HISS run on Mg5Rh2Pt (Pbam) finished: electronic density of states near the Fermi level (within about 0.4 eV) = 0.298 states/eV per atom
r2SCAN+D3(BJ) run on TiPdSi (Pnma), Si-site Al (Al_{Si}), on 1 of 8 sublattice sites finished: calculated highest occupied to lowest unoccupied eigenvalue gap = 0.000 eV
HSE06 run on Ta5TiIn2 (I4/mmm) finished: calculated energy band gap = 0.00 eV
SevenNet-0 (machine-learned potential) run on YBi2ScO6 (P1) finished: cell volume per atom = 15.5 Å3/atom
PBEsol run on V4Cr3Ru (Pmmm) finished: formation energy = -0.19 eV per atom
PBEsol run on Ti6PtAu (Pm-3), Au-site Cu (Cu_{Au}), on 1 of 4 sublattice sites finished: substitutional energy = 1.41 eV
HSEsol run on ScBiSb2Se6, neutral vacant Se site (Va_{Se}) (site 6 of 6) in a sheet, 20 atoms per supercell finished: calculated largest gap near EF = 0.960 eV, calculated highest occupied to lowest unoccupied eigenvalue gap = 0.960 eV
r2SCAN+rVV10 run on HNiOCl (P63mc) finished: net magnetic moment μ = 0.50 Bohr magnetons per atom
vdW-DF2 run on Sr2BN2F (Pnma), B-site Al (Al_{B}), x_Al = 12.5% finished: calculated largest gap near EF = 2.009 eV, calculated highest occupied to lowest unoccupied eigenvalue gap = 2.009 eV
PBEsol run on CsNaPo (P4/nmm) (remark: without LO-TO splitting) finished: highest optical phonon frequency at Γ = 166 1/cm
mBEEF run on Mg2CuNiGe2, (010)-oriented film, ~12 Å thick ({001} of the parent tetragonal lattice), outermost Mg replaced by Zn finished: work function = 4.53 eV
r²SCAN run on ordered In0.5Al0.5P0.5As0.5 (Pmm2), neutral As-on-In antisite (As_{In}) (next to 2 As and 2 P), 32-atom simulation cell, with respect to the elemental phases finished: formation energy = 2.22 eV